Simulation summary

PbSnGeTe$_{3}$ (space group Cm) (temperature: 300) was studied in r²SCAN+rVV10, where its lattice thermal conductivity κ$_{L}$ in the c direction at 300 K from the phonon BTE with the r2SCAN functional equals 1.09 W/(m K).
InSb$_{2}$Se (space group C2/m) was studied in rev-vdW-DF2, where its mean atomic volume equals 29.4 Å^3/atom.